Computed values

Si3N4 (amorphous, 4.3 NH2 + 4.3 NH per nm²), surface N atom (bonded to 3 Si, and to Hf of the adsorbate; 1.5 Å below the adsorbate-free surface's top heavy atom) beside intact adsorbed HfF4, coverage 0.86 per nm²; PBEsol ΔSCF on r2SCAN+rVV10 geometries (remark: its lab check passed, but had no case like this; one small patch, and a learned potential made the glass; the surface is metastable, as it has a lower form); binding energy Eb of the nitrogen 1s level with respect to the vacuum level of the surface without adsorbates (calibrated to one measured line) 401.97 eV; N 1s CLS relative to the substrate component 0.80 eV